Calculated properties

PBEsol on r2SCAN geometries run on Bi on Ta's site in amorphous Ta4N5, mean over sites (remark: not checked against measurements; a learned potential made the glass; some hops differ from the host atom's; only 2 sites gave a value; sites were chosen for an easy hop of the host's atom) finished: binding energy to a neighboring Ta vacancy (positive = attractive) = -0.01 eV, ΔE_a vs Ta self-diffusion, vacancy hop (barrier difference − binding) = -0.06 eV
r2SCAN run on amorphous InGaZnO_x (In/Ga/Zn molar ratio 5/1/6), O atom (bonded to 1 In, 1 Ga and 2 Zn; 2.87 Å from the defect) at interstitial H (charge -1; as H on metal; nearest metals In at 1.9 Å, In at 2.1 Å, Zn at 2.7 Å, Zn at 2.9 Å and In at 3.1 Å) (remark: not checked against measurements; a learned potential made the glass; usually not the lowest form at this charge; without the cell's charged background, about 0.2 eV higher per unit of positive charge; with the core hole its sign may differ) finished: ΔE_B(O 1s, initial state) with respect to the pristine-film O average = 0.64 eV, O 1s BE shift (initial state only, same atom, defective minus pristine) = -0.07 eV
TASK run on an O vacancy with added 2 H near the interface of Al2O3 on GaN(0001), 1.1 Å into the amorphous Al2O3 from interface 1, the Ga face, (0001), of GaN against Al2O3 (remark: one site in one model; a metastable level in HSE06; the passivant doesn't stay bonded at the defect; includes a wider rearrangement of the stack; the same calculation in HSE06 missed its lab check) finished: trap energy E_T − E_V for the +4/+3 transition, with respect to the GaN valence band = 1.34 eV
DD-r2SCAN run on cubic BAs, Ni incorporated on the B sublattice, most favourable atomic arrangement for each defect charge (remark: not checked against measurements) finished: lowest principal value of the elastic dipole tensor for q = -1, E_F = E_VBM (positive = expansive) = 6.4 eV, second-largest principal value of the elastic dipole tensor P_ij at q = -1 with the Fermi level at the valence band edge (positive sign for expansion) = 7.0 eV, P_max(q = -1, E_F = E_VBM), largest eigenvalue of the elastic dipole tensor (positive = expansion) = 15.8 eV
r2SCAN+rVV10 run on otherwise H-covered Si(110), band of the bend of SiH bonded to three Si (mixed with the bend of SiH bonded to Ge and two Si; 4 modes per cell) beside the reacting site before the step SiH2Cl2(g) → SiH2Cl* + Cl* (at two bonded surface atoms (bare Si and bare Ge)), 1.3 nm² cell finished: lowest harmonic frequency in the band = 618 cm⁻¹, position of the band's highest-lying mode in the harmonic approximation = 634 cm⁻¹
LAK with a full core hole on r2SCAN geometries run on amorphous InGaZnO_x (In/Ga/Zn molar ratio 2/3/1), O atom (neighbours Ga at 1.85 Å (which has 4 O), Zn at 1.98 Å (5 O), In at 2.07 Å (4 O)), quenched, defect-free, sample ID 2, 1 eV broadening applied, energy calibrant: measured ZnO peak (remark: not checked against measurements; a learned potential made the glass) finished: O K-edge XANES peak height (absolute cross section, peak 1 of 3) = 1.28 Mb, O K-edge XAS peak cross-section (peak 2 of 3) = 0.74 Mb, O K-edge XANES peak cross-section (peak 3 of 3) = 0.44 Mb
r2SCAN+rVV10 run on parallel bilayer of GaSe-type AlSe on ZrS2 with its upper layer shifted 5/6 of the cell's long diagonal from AbC CaaC stacking, A/B/C positions listed from the lowest plane, anions capitalized, commensurate cell from straining to a common lattice, AbC AbbA is at 1/3 (remark: not checked against measurements) finished: energy relative to AbC AbbA stacking = 44.01 meV per unit cell, vdW gap d_vdW (atomic plane to atomic plane) = 3.524 Å, electrostatic potential of the top vacuum region relative to the bottom one = 114.7 mV
rev-vdW-DF2//r2SCAN+rVV10 run on Ge(110):H (1 H per top Ge), etch step (*Ge)(*GeH)2Ge• + SF4(g) → (*Ge)(*GeH)2GeF + SF3(g) (the dangling bond taking F from SF4), supercell cross-section 1.36 nm² (remark: r2SCAN+rVV10 missed its lab check on barriers; semilocal DFT tends to lower or remove radicals' barriers) finished: E_a (from the adsorbed state) = 0.33 eV, barrier height relative to the separated reactants = -0.06 eV, ΔE‡_rev (adsorbed products → TS) = 0.96 eV, effective barrier (largest energy rise from an earlier to a later state along the pathway, including desorption) = 0.33 eV
r2SCAN on r2SCAN+rVV10 geometries run on p(2×2)-O/Ir(111) (0.25 ML, fcc hollow), Si atom (bonded to 4 Br, and to O and Ir of the surface) of intact adsorbed SiBr4, coverage = 0.98/nm2 (remark: at best metastable, as a reacted form is lower) finished: ground-state Bader charge of Si = 2.32 e, Q_Bader of Si (final state, incl. core-hole charge) = 1.38 e, screening electrons gained by the adsorbate with the core hole (Bader count, which overstates charge transfer) = 1.19
rev-vdW-DF2 run on RuCl2(CO)3 on NH-precovered Ru(0001) (7.9 NH/nm²), cell cross-section 1.02 nm^2 (remark: this method missed its lab check on clean surfaces; the layer rearranges into a higher form than its reference, and a lower one may exist) finished: energy of adsorption (negative = exothermic) = -3.43 eV
optB86b-vdW on r2SCAN geometries run on NbSi2 in P6222, #180, Cr incorporated on the Si sublattice (remark: not checked against measurements) finished: solution energy of Cr relative to bulk Cr and bulk Si = 2.04 eV
rev-vdW-DF2 run on Rh(acac)(CO)2(a) → Rh(CH3C(O)CHC(CH2)O)(CO)2(a) + H(a) over Rh(211) with 5.6 nm⁻² of preadsorbed CH3, 1.78 nm² cell, acac: acetylacetonate (remark: this method missed its lab check on clean surfaces' barriers) finished: intrinsic activation energy of the surface step, from the adsorbed reactant = 0.52 eV, E_TS − E(gas-phase reactant) = -1.82 eV
PBEsol on HSE06 geometries run on baddeleyite-type HfO2, complex formed by Lu incorporated on the Hf sublattice and S incorporated on the O sublattice, charge 0, spin 1/2, on the O site with 3 Hf at a mean 2.08 Å, about C1 symmetry, nucleus: Hf with 6 O at 2.07 to 2.19 Å and 1 S at 2.46 Å, 2.46 Å from the atom with the most spin (remark: this charge is never the stable one) finished: Voronoi spin population of the atom = 0.002 electrons
r2SCAN+rVV10 run on amorphous GeSe2, reaction Se-Se + HCl → Se-Cl + H-Se of one molecule with one Se-Se bond, at one 2.35 Å bond picked as typical, with the attacked Se bonded to 1 Se and 1 Ge, and the leaving Se to 1 Se and 1 Ge at an angle of 96° to the bond (remark: this method missed its lab check on reaction energies; a learned potential made the glass; the attacked bond doesn't fully break) finished: net reaction energy E_rxn (reference: molecule in vacuum and empty glass matrix, negative values favorable) = 0.43 eV
transition-state theory on HSE06-D3(BJ)//r2SCAN+rVV10 with a ωB97M-V cluster correction run on OH-terminated SiO2(101) (α-cristobalite, single silanols, 4.9 OH nm⁻²), etch step (*O)SnF3 + HF(g) → *OH + SnF4(g) (HF breaking the last Sn-O back bond; once the site has reacted with 2 HF; Sn in place of the reacting Si atom; the site also has a dative bond to *OH), supercell cross-section 1.63 nm² (remark: r2SCAN+rVV10 missed its lab check on barriers; the products lie above the transition state; this method's largest rise lies between other states) finished: log₁₀[r(1 Torr, 25 °C)/s⁻¹] for reaction from the gas phase (r per free site) = -2.5, log₁₀[r(1 Torr, 250 °C)/s⁻¹] for reaction from the gas phase (r per free site) = -0.4, log₁₀[r(1 Torr, 600 °C)/s⁻¹] for reaction from the gas phase (r per free site) = 0.7, log10 of the rate constant in s⁻¹ for reaction from the adsorbed state at 25 °C = -1.7, log10 of the rate constant in s⁻¹ for reaction from the adsorbed state at 250 °C = 4.4, log10 of the rate constant in s⁻¹ for reaction from the adsorbed state at 600 °C = 7.7
r2SCAN run on amorphous InGaZnO_x (In/Ga/Zn molar ratio 1/3/6), O atom (neighbours Zn at 1.87 Å (which has 4 O), Zn at 1.97 Å (4 O), Zn at 2.03 Å (4 O), In at 2.23 Å (5 O); 3.72 Å from the defect) at an O vacancy (charge +2; the missing O was bonded to 1 In and 3 Zn; nearest metals Zn at 2.0 Å, Zn at 2.0 Å, In at 2.4 Å, Zn at 2.5 Å and Zn at 2.9 Å) (remark: not checked against measurements; a learned potential made the glass; without the cell's charged background, about 0.2 eV higher per unit of positive charge; with the core hole its sign may differ) finished: ΔE_B(O 1s, initial state) with respect to the pristine-film O average = 0.30 eV, O 1s BE shift (initial state only, same atom, defective minus pristine) = 0.78 eV